Computed values

* TiAg3 (space group Pm-3m), (111) surface, 9.4 Å film: GGA-PBEsol surface formation energy 1.07 J m-2